Simulation summary

DFT (PBEsol) run on monoclinic AlO₄W (C2/m), +1% biaxial (010) strain at constant perpendicular cell length finished: elastic strain energy = 3.565 meV/atom, average in-plane stress (σxx + σyy)/2 (tensile > 0) = 5.637 GPa
SevenNet-l3i5 (machine-learned potential) run on gamma′-trinickel aluminide (Pm3̄m), (110)-plane biaxial strain: +3.6% finished: elastic strain energy = 28.73 meV/atom, average in-plane stress (σxx + σyy)/2 (tensile > 0) = 10.86 GPa
PET-OMAD-S (machine-learned potential) run on Pb4S2SeTe (P4mm), +3% uniaxial strain along [100] finished: elastic strain energy = 2.973 meV/atom, longitudinal stress in uniaxial tension (+) or compression (−) = 1.129 GPa
WC run on tetragonal AuC₂K (P4₂/mmc), (001)-plane biaxial strain: -2.4% finished: elastic strain energy = 22.71 meV/atom, average in-plane stress (σxx + σyy)/2 (tensile > 0) = -6.367 GPa
DFT (PBEsol) run on monoclinic CdHgSe₃Zn (Cc), [010] axis strained uniaxially by +1% finished: elastic strain energy = 0.424 meV/atom, longitudinal stress in uniaxial tension (+) or compression (−) = 0.517 GPa
DFT (r2SCAN) run on rhombohedral Al₃Ga₂N₅ (R3m), -3.6% biaxial (0001) strain at constant perpendicular cell length finished: elastic strain energy = 51.32 meV/atom, average in-plane stress (σxx + σyy)/2 (tensile > 0) = -22.37 GPa
PBEsol+D3(BJ) run on CuAu-ordered AlGaN₂, +1.12% shear deformation between [100] and [001] finished: elastic strain energy = 0.689 meV/atom, shear stress = 1.822 GPa
PET-OMat-S (machine-learned potential) run on Sc3NiCu2 (Cmmm), +1.5% biaxial strain in the (001) plane finished: elastic strain energy = 2.652 meV/atom, average in-plane stress (σxx + σyy)/2 (tensile > 0) = 1.737 GPa
DFT (LDA) run on tetragonal CdMgSe₂ (P4̄m2), -3.6% biaxial (001) strain at constant perpendicular cell length finished: elastic strain energy = 26.46 meV/atom, average in-plane stress (σxx + σyy)/2 (tensile > 0) = -4.735 GPa
DFT (PBEsol) run on CsKNa2Te2 (P4mm), -1.2% biaxial strain in the (110) plane finished: elastic strain energy = 1.143 meV/atom, average in-plane stress (σxx + σyy)/2 (tensile > 0) = -0.423 GPa
rVV10 run on monoclinic Te₄TiZr (P2/m), [001] axis strained uniaxially by -2% finished: elastic strain energy = 2.576 meV/atom, longitudinal stress in uniaxial tension (+) or compression (−) = -1.386 GPa
r2SCAN+rVV10 run on triclinic LaO₄Y (P1), (010)-plane biaxial strain: +3% finished: elastic strain energy = 14.41 meV/atom, average in-plane stress (σxx + σyy)/2 (tensile > 0) = 5.286 GPa
rVV10 run on monoclinic MoTe₆V₂ (C2/m), [010] axis strained uniaxially by -0.75% finished: elastic strain energy = 0.474 meV/atom, longitudinal stress in uniaxial tension (+) or compression (−) = -0.705 GPa
PET-OMAD-S (machine-learned potential) run on AlP (P42/mnm), -1.5% uniaxial strain along [001] finished: elastic strain energy = 1.777 meV/atom, longitudinal stress in uniaxial tension (+) or compression (−) = -1.709 GPa
DFT (PBEsol) run on tetragonal Si₇Sn₃ (I4̄m2), [110] axis strained uniaxially by +1.5% finished: elastic strain energy = 1.425 meV/atom, longitudinal stress in uniaxial tension (+) or compression (−) = 1.291 GPa
DFT (r2SCAN) run on rhombohedral AlAsBN (R3m), (112̄0)-plane biaxial strain: -3% finished: elastic strain energy = 29.11 meV/atom, average in-plane stress (σxx + σyy)/2 (tensile > 0) = -12.91 GPa
SOGGA run on trigonal calcium nitride (P3̄m1), +2.4% biaxial (101̄0) strain at constant perpendicular cell length finished: elastic strain energy = 7.959 meV/atom, average in-plane stress (σxx + σyy)/2 (tensile > 0) = 3.184 GPa
PET-OMAD-S+D3(BJ) (machine-learned potential) run on Ca4Si2Se7S (Pm), +0.8% biaxial strain in the (100) plane finished: elastic strain energy = 0.685 meV/atom, average in-plane stress (σxx + σyy)/2 (tensile > 0) = 0.586 GPa
GFN1-xTB (tight binding) run on tetragonal AgCu₂I₄ (P4̄2m), (001)-plane biaxial strain: -1.2% finished: elastic strain energy = 0.802 meV/atom, average in-plane stress (σxx + σyy)/2 (tensile > 0) = -0.354 GPa
MS-PBEl run on hexagonal-diamond Ge (P63/mmc), +0.8% biaxial strain in the (0001) plane finished: elastic strain energy = 2.120 meV/atom, average in-plane stress (σxx + σyy)/2 (tensile > 0) = 1.764 GPa
DFT (r2SCAN) run on triclinic Ge₇Si₄Sn (P1), +1.6% biaxial (001) strain at constant perpendicular cell length finished: elastic strain energy = 6.868 meV/atom, average in-plane stress (σxx + σyy)/2 (tensile > 0) = 2.916 GPa
r2SCAN+D3(BJ) run on rhombohedral Cd₃Se₂Te₃Zn₂ (R3m), (0001)-plane biaxial strain: +1.5% finished: elastic strain energy = 3.663 meV/atom, average in-plane stress (σxx + σyy)/2 (tensile > 0) = 1.307 GPa
MACE-MPA-0 (machine-learned potential) run on tetragonal AlIn₂Mg (I4̄m2), +3% biaxial (001) strain at constant perpendicular cell length finished: elastic strain energy = 10.76 meV/atom, average in-plane stress (σxx + σyy)/2 (tensile > 0) = 2.397 GPa
DFT (r2SCAN) run on 2H-silicon carbide (P6₃mc), [11̄00] axis strained uniaxially by -1.2% finished: elastic strain energy = 2.431 meV/atom, longitudinal stress in uniaxial tension (+) or compression (−) = -6.237 GPa
r2SCAN+rVV10 run on orthorhombic AtCl₃ (Cmc2₁), +3.6% shear deformation between [100] and [001] finished: elastic strain energy = 0.609 meV/atom, shear stress = 0.176 GPa
WC run on zinc blende magnesium selenide, -2.25% biaxial (110) strain at constant perpendicular cell length finished: elastic strain energy = 9.284 meV/atom, average in-plane stress (σxx + σyy)/2 (tensile > 0) = -2.611 GPa
r2SCAN+D3(BJ)-ATM run on orthorhombic AsCdPSn (I2₁2₁2₁), (100)-plane biaxial strain: -2% finished: elastic strain energy = 5.480 meV/atom, average in-plane stress (σxx + σyy)/2 (tensile > 0) = -1.683 GPa
GFN1-xTB (tight binding) run on zinc-blende BeSe (F-43m), +4.5% shear strain between [001] and [110] finished: elastic strain energy = 9.420 meV/atom, shear stress = 3.951 GPa
DFT (PBEsol) run on HgZnSSe (P3m1), +2% biaxial strain in the (0001) plane finished: elastic strain energy = 5.327 meV/atom, average in-plane stress (σxx + σyy)/2 (tensile > 0) = 1.772 GPa
DFT (r2SCAN) run on tetragonal CdMg₂O₄Zn (P4̄m2), +1% strain along [001], no Poisson relaxation finished: elastic strain energy = 0.586 meV/atom, longitudinal stress in uniaxial tension (+) or compression (−) = 1.466 GPa
rVV10 run on Hf3Te2 (I4/mmm), +1.5% biaxial strain in the (001) plane, other dimensions held (remark: doubtful) finished: elastic strain energy = 7.435 meV/atom
GAM run on monoclinic Mg₃S₂SeTe₃Zn₃ (Cm), [010] axis strained uniaxially by +2% finished: elastic strain energy = 1.736 meV/atom, longitudinal stress in uniaxial tension (+) or compression (−) = 1.034 GPa